| Crystal | Space group | System | Functional | Remark | Result |
|---|---|---|---|---|---|
| C | Fd-3m | B on C's site next to a vacancy of C, net spin 2 μB at charge -1 and 1 μB at charge -2 | r2SCAN | the pair isn't bound at some charges; this method missed its lab check | double acceptor level (2-/1-) above Ev 3.77 eV; double acceptor level (2-/1-) below Ec 0.59 eV |
| a free-standing (111) film of 6 cation layers cut from polar orthorhombic (Pca21) Hf0.5Zr0.5O2 | - | polar axis c, Hf and Zr in alternate planes, with 1 × (OH⁻ added on the positive face and H⁺ added on the negative face), doped with 2 Y for Hf and 1 O vacancy per 45 Å² cell, dopants in the outermost cation layer at the polarization's negative face | one-shot HSE06 on r2SCAN+rVV10 orbitals and geometries | not checked against measurements; includes a lasting rearrangement of the host; sensitive to the arrangement of H; the k-mesh can miss a band edge | ionisation potential at the positive polar surface 7.35 eV; ionisation potential at the negatively polarised face 5.79 eV; electron affinity (positive polarization face) 2.52 eV; electron affinity χ of the negatively poled surface 0.97 eV; theoretical bandgap (counting any surface states) 4.82 eV |
| hydroxylated α-cristobalite SiO2(101) (single silanols, 4.9 OH/nm²) | - | band of the symmetric C-H stretch of CH3 bonded to Si (3 modes per cell) at the reacting site before the step O-SiMe3* + GaMe3 → O-GaMe2* + SiMe4 (earlier: SiMe3(NMe2) binds at O-H and loses NMe2 as HNMe2), 1.6 nm² supercell | PBEsol | not checked against measurements | surface-normal component of the infrared intensity per cell 1.6 km/mol |
| amorphous In-Zn-O with In:Zn = 5:1 | - | O atom (bonded to 3 In and 1 Zn; 3.32 Å from the defect) at an O vacancy (charge 0; the missing O was bonded to 4 In; nearest metals In at 1.9 Å, In at 1.9 Å, In at 2.3 Å, In at 2.4 Å and In at 3.8 Å) | r2SCAN | such values missed their lab check; a learned potential made the glass; it may ionize in a larger cell | ¹⁷O quadrupolar coupling constant C_Q -3.13 MHz; EFG tensor asymmetry 0.69 |
| alpha-Al2O3 | R-3c | F on O's site next to a vacancy of O, net spin 0 μB at charge -1 and 1 μB at charge -2 | r2SCAN + one-dimensional multiphonon theory with HSE06 coupling | a lower electronic state was found; the same atoms are lower as another defect; from an extrapolated curve; such values missed their lab check badly, and real capture can be far faster | direct non-radiative multiphonon capture cross-section for electrons at room temperature, defect initially in charge state -1 3.3e-22 cm² |
| wurtzite BeO | - | Sc_Be defect | r2SCAN | the spin is unsure | number of unpaired electrons in the +1 charge state 0.0; number of unpaired electrons in the 0 charge state 1; number of unpaired electrons in the -1 charge state 2; number of unpaired electrons in the -2 charge state 1; number of unpaired electrons in the -3 charge state 0.0; on-site magnetic moment of Sc in the 0 charge state, integrated over the PAW sphere 0.76 Bohr magnetons |
| amorphous In-Zn-O with In:Zn = 1:2 | - | O atom (bonded to 1 In and 3 Zn at 1.91 to 2.12 Å) (the higher in coupling of 2 such), sample 7, generated by quenching, no defect introduced | r2SCAN | such values missed their lab check; a learned potential made the glass | ¹⁷O quadrupolar coupling constant C_Q 2.97 MHz; EFG tensor asymmetry 0.19 |
| gaseous ZrF4(SMe2) | - | name: (dimethyl sulfide)tetrafluorozirconium | G0W0@ωB97X-D3(BJ)//ωB97X-D3(BJ) | not checked against measurements | binding energy of occupied level 13 counted down from the HOMO, degenerate levels counted once 20.7 eV; binding energy of occupied level 14 counted down from the HOMO, degenerate levels counted once 23.9 eV; binding energy of occupied level 15 counted down from the HOMO, degenerate levels counted once 26.2 eV; binding energy of occupied level 16 counted down from the HOMO, degenerate levels counted once 34.7 eV; binding energy of occupied level 17 counted down from the HOMO, degenerate levels counted once 35.8 eV; binding energy of occupied level 18 counted down from the HOMO, degenerate levels counted once 39.8 eV |